scandium yttrium oxide (ScYO₃) (R3̄) | LDA | atomic volume: 12.4 Å³ per atom
tetragonal ZrO₂, +2% biaxial strain in the (100) plane, other dimensions held | r²SCAN | computed smallest direct gap: 4.598 eV; vs experiment: ZrO2 (tetragonal, P42/nmc): smallest direct gap 5.87 eV (film, nanostructure, 5 nm layers in Al2O3 nanolaminate, Al2O3 absorption subtracted, optical transmission and reflection)
Hf-Sn compound HfSn₂ (Cmcm), -2.25% biaxial strain in the (001) plane | r²SCAN (remark: without LO-TO splitting) | top zone-centre optical mode: 180 1/cm
ScGa4N5 (I-4m2) | MACE-MPA-0 (machine-learned potential) (remark: without LO-TO splitting) | top zone-centre optical mode: 698 1/cm
cesium potassium cadmium oxide (CsKCdO₂) (C2/m) | WC (remark: doubtful: it includes the strain energy of another functional's geometry) | heat of formation: -1.22 eV atom⁻¹
Sr₂Rb₂AsSb (P4mm) | PET-MAD-S 1.6 (machine-learned potential) | K0: 18 GPa
Au₃Na₂KSbP (R3m) | PET-OMAD-S (machine-learned potential) | atomic volume: 24.2 Å³ per atom
Zn2Al (I4/mmm) | r²SCAN | atomic volume: 15.7 Å³ per atom
SnGeP₂ (I4̄2d) | r²SCAN | crystallographic density Dx: 4.621 g/cm^3 | mean NN distance: 2.457 Å | lattice constant a: 6.596 Å | c lattice constant: 8.368 Å | average Sn-site bond length (4 nearest neighbors): 2.797 Å
SnPbBa₂Se₃S (Pm) | PET-OMat-S (machine-learned potential) | frequency of the lowest Γ-point optical mode (negative values denote imaginary frequencies): 27.38 1/cm
PbZrO3 (R-3c) | LDA | computed VBM–CBM gap: 2.65 eV
Sc-Al-Ga compound Sc₂AlGa (P4/mmm) | PET-OMAD-S (machine-learned potential) | K0: 78 GPa
barium lanthanum iridium germanide (BaLaIr₂Ge₂) (P4mm) | BEEF-vdW | atomic volume: 24.3 Å³ per atom
Zr-Ni-Sn compound Zr₄NiSn (I422) | PBEsol | D(E) averaged from about 0.2 eV below to about 0.2 eV above EF: 1.179 states/eV per atom | arithmetic mean of the Voigt and Reuss shear moduli: 34.69 GPa | Young's modulus (Voigt–Reuss–Hill average): 94.97 GPa | second-order elastic constant C11: 171.4 GPa | second-order elastic constant C12: 92.53 GPa | second-order elastic constant C13: 100.8 GPa
TaRhCo (P63/mmc), +1.5% biaxial strain in the (0001) plane | PBEsol (remark: without LO-TO splitting) | top zone-centre optical mode: 275 1/cm
Ti₂PSe₂ (C2/m) | rVV10 | atomic volume: 19.6 Å³ per atom